Calculated properties

amorphous InGaZnO4 (a-InGaZnO4), O atom (bonded to 1 Ga and 2 Zn; 3.36 Å from the defect) at interstitial H (charge -1; as a hydroxyl; nearest metals Ga at 2.5 Å, Zn at 2.7 Å, In at 3.0 Å, In at 3.2 Å and Zn at 3.6 Å) by LAK on r²SCAN geometries (remark: such values missed their lab check; a learned potential made the glass; metals trap two of the electrons, and in HSE06 such forms are almost never as stable as charge +1; includes a lasting rearrangement of the glass) → ¹⁷O QCC (C_Q) -2.77 MHz
atomic N adsorbed on amorphous SiO2 with 4.1 Si-CH3 per nm², coverage 0.69 per nm² by r²SCAN+rVV10 (remark: not checked against measurements; one small patch, and a learned potential made the glass; at best metastable, as a reacted form is lower in r2SCAN+rVV10; a bond of the surface opens) → adsorption energy (negative if bound) -0.88 eV, E(adsorbate/surface) − E(surface) − ½E(N2) 3.91 eV
BH2OC(CH3)(CHC(CH3)(O))* → acac* + BH2* on Ru(10-15), acac: acetylacetonate by RPBE//rev-vdW-DF2 (remark: not checked against measurements) → ΔE of reaction with adsorbates at infinite separation -0.58 eV